Crystal & System & Functional & Remark & Gibbs free energy of the fourth transition state (H transfer) relative to the separated reactants at 25 °C [kJ mol⁻¹] & G(TS5) − G(separated reactants) for H transfer at 25 °C [kJ mol⁻¹] \\
\hline
aqueous H$_3$O⁺-assisted hydrolysis of the B-N bond of the B(NH$_2$)$_2$-NHB(NH$_2$)$_2$ cluster, a model of boron nitride & 3 additional explicit H₂O, etchant at 1 mol L⁻¹, associative reaction path & ωB97M-V/SMD//B3LYP-D4 & this method missed its lab check; in ωB97M-V/SMD it lies below a neighboring minimum, so is no barrier from that side & -23.0 & -25.2 \\